Simulation summary

With HSE06, we obtain for cubic Lu3InO6 (space group Ia-3) a theoretical minimum direct band gap of 4.02 eV.